We ran PBE+U on rhombohedral titanium iron oxide TiFe5O8 [#166] and found that its V/N is 11.3 Å^3/atom.
We ran PBEsol on rhombohedral B2NP [#160] ([0001] axis strained uniaxially by +0.8%) and found that its unit cell dimension a is 2.890 Å, its c-axis length is 14.53 Å, its density ρ is 3.157 g cm⁻³, its average nearest-neighbor distance ⟨dNN⟩ is 1.688 Å, its shortest B–neighbor distance in the first coordination shell is 1.582 Å and its longest B bond length in the first coordination shell is 1.975 Å.
We ran LAK on HgSnS2 [P4/mmm] and found that its mean density of states in a window of roughly ±0.2 eV centred on EF is 0.202 states/eV per atom and its mean Fermi speed is 8.951 10⁵ m/s.
When rhombohedral BiMn2SbO6 [#146] (nonmagnetic calculation) is calculated with PBEsol (remark: doubtful: it includes the strain energy of another functional's geometry), the energy difference ΔE with respect to the ferromagnetically initialised state is 1098 meV per Mn atom.
When rhombohedral yttrium scandium aluminum nitride Y2Sc3Al2N7 [#160] (biaxially strained by +1% in the (0001) plane, cell otherwise fixed) is calculated with PBEsol, the computed bandgap is 0.00 eV.
We ran r2SCAN on monoclinic ordered SnSe1.25S0.75 [#8] and found that its unit cell dimension a is 13.14 Å, its b lattice parameter is 7.531 Å, its c-axis length is 7.698 Å, its density ρ is 5.161 g cm⁻³, its average nearest-neighbor distance ⟨dNN⟩ is 2.642 Å and its lattice angle β of the conventional cell is 125.3 degrees.
When TaNb3N4 [Pmm2] (at 1.5 GPa) is calculated with HSE06, the computed bandgap is 0.94 eV.
When orthorhombic Ni5AgIn6 intermetallic [#47] (+3% shear, axes [100] and [010]) is calculated with PBE, the average nearest-neighbor distance ⟨dNN⟩ is 2.640 Å, the shortest Ni–neighbor distance in the first coordination shell is 2.601 Å and the longest Ni bond length in the first coordination shell is 2.826 Å.
We ran PET-OMat-S (machine-learned potential) on a 2D sheet of hafnium platinum sulfide HfPtS4 (remark: without LO-TO splitting) and found that its top zone-centre optical mode is 331 cm⁻¹.
We ran PBE on rhombohedral indium gallium aluminum antimonide InGa5AlSb7 [#160] and found that its ΔEf is -0.15 eV per atom.
We ran PBEsol on orthorhombic Li2HgGeO4 [#20] and found that its bulk elastic modulus is 69 GPa.
We ran PBEsol on rhombohedral zinc bismuth titanium oxide ZnBi2TiO6 [#146] (remark: without LO-TO splitting) and found that its top zone-centre optical mode is 672 cm⁻¹.